Computed values

Ag$_{4}$Cu (I4/m), (100) face, thickness t = 9.5 Å by DFT-r2SCAN (remark: doubtful) => density of states within about 0.2 eV of the Fermi level 0.258 states/eV per atom
Pd3Au4 (Immm), (010) surface, 3.9 Å film by MS0 => density of states within about 0.2 eV of the Fermi level 0.637 states/eV per atom
ZrFeSb (P6$_{3}$mc), (11$\bar{2}$0) face, thickness t = 4.3 Å by DFT-HSE06 => density of states within about 0.2 eV of the Fermi level 0.393 states/eV per atom, spin polarisation near the Fermi level -25.04 %, largest spin moment on one atom 2.999 μB
Sc$_{4}$PtCu$_{2}$Ga (R$\bar{3}$m), (10$\bar{1}$0) face, thickness t = 5.3 Å by DFT-r2SCAN => density of states within about 0.2 eV of the Fermi level 0.802 states/eV per atom
dititanium carbide (P$\bar{3}$m1) by AM05 => density of states within about 0.2 eV of the Fermi level 0.761 states/eV per atom, mean Fermi velocity 2.471 10⁵ m/s
NiCu$_{3}$ (Pmmn) by DFT-r2SCAN => density of states within about 0.2 eV of the Fermi level 0.424 states/eV per atom
BaSr$_{2}$Ga$_{2}$Si$_{2}$ (Immm), (010) face, thickness t = 12.1 Å by DFT-r2SCAN => density of states within about 0.2 eV of the Fermi level 0.490 states/eV per atom
CrCoB (Fmmm), (110) face, thickness t = 7.1 Å by DFT-PBEsol (remark: doubtful) => density of states within about 0.2 eV of the Fermi level 1.011 states/eV per atom, spin polarisation near the Fermi level 7.57 %, largest spin moment on one atom 1.509 μB
IrCoGe2 (Fm-3m) by DFT (LDA) => density of states within about 0.2 eV of the Fermi level 0.865 states/eV per atom, mean Fermi velocity 3.428 10⁵ m/s, spin polarisation near the Fermi level -36.25 %, largest spin moment on one atom 0.962 μB
HfNb$_{6}$Mo$_{2}$ (C2/m), (001) face, thickness t = 9.3 Å by DFT-r2SCAN => density of states within about 0.2 eV of the Fermi level 0.910 states/eV per atom
DyAu2Al2 (No. 129) by BLYP+U+SOC => density of states within about 0.2 eV of the Fermi level 0.553 states/eV per atom, largest spin moment on one atom 4.912 μB, largest orbital moment on one atom, in size 1.841 μB
Y$_{2}$InN (Cmcm) by DFT-HSE06 => density of states within about 0.2 eV of the Fermi level 0.597 states/eV per atom